DFT results

When Sc2V11Ni3 (P4/mmm) is calculated with DFT (PBEsol), the incompressibility is 174 GPa. We ran r2SCAN meta-GGA on Ta₂HfMg₃La₄Ba₂O₁₈ (P2₁/c) and found that its incompressibility is 146 GPa.